r²SCAN+SOC gives TaNbN$_2$ in P3m1, No. 156 (remark: doubtful: it includes the strain energy of another functional's geometry) an enthalpy of formation of -1.3 eV/atom. r²SCAN+D3(BJ) predicts that Bi substituting for Te (Bi$_{Te}$) (6-fold site) in a sheet of As$_4$S$_3$Te$_3$ (1 in 6) (remark: doubtful) has a WF of 5.4 eV. DFT (LDA) predicts that Ge substituting for As (Ge$_{As}$) (next to 3 Au and 6 Ca) in CaAuAs in P31m, No. 157 (1 in 9) (remark: doubtful: it includes the strain energy of another functional's geometry) has a substitutional energy of 0.7 eV. HSEsol+SOC gives the (101) surface of RaZnPF in P4/nmm (7.6 Å film) a theoretical E$_{gap}$ of 1.8 eV. DFT-PBEsol predicts that Fe$_6$Pt$_2$PdNi in P4mm, No. 99 has an electronic DOS in a window of about ±0.4 eV centered on the Fermi energy of 0.938 states/eV per atom, a spin polarization near E$_F$ of -34.45 % and a maximum local spin moment of 2.945 μB. sX-LDA predicts that Al$_3$As$_2$Sb (010) in Pmn2$_1$, No. 31 (12.4 Å film) has a theoretical minimum direct band gap of 1.530 eV. DFT-PBEsol gives Ni substituting for Rh in Nb6WRh in I4/mmm (1 in 4) an electronic DOS in a window of about ±0.4 eV centered on the Fermi energy of 0.826 states/eV per atom. r²SCAN+D3(BJ) predicts that a two-dimensional (2D) nanosheet of W$_2$Mo$_3$S$_9$Se in Cm, No. 8 (1 layer) has a mean NN distance of 2.409 Å, a thickness between the outermost atoms of 3.335 Å, an a-axis lattice constant of 3.185 Å and a b-axis lattice constant of 27.57 Å. DFT-HSE06 gives GdPdSb$_2$ (100) in P4/nmm, No. 129 (8.8 Å film) an electronic DOS in a window of about ±0.2 eV centered on the Fermi energy of 0.459 states/eV per atom, a spin polarization near E$_F$ of 8.22 % and a maximum local spin moment of 7.153 μB. DFT-r2SCAN gives IrCuZnGa (100) in I$\bar{4}$m2, No. 119 (9.5 Å film) an E$_{surf}$ of 1.6 J/m^2. DFT (LDA) predicts that Zn$_2$InSiAs$_4$ in Fmm2, No. 42 has an electronic DOS in a window of about ±0.4 eV centered on the Fermi energy of 0.387 states/eV per atom. DFT-PBEsol predicts that Au substituting for Al in Ti2AlC MAX phase in P63/mmc (1 in 8) has an electronic DOS in a window of about ±0.4 eV centered on the Fermi energy of 0.488 states/eV per atom.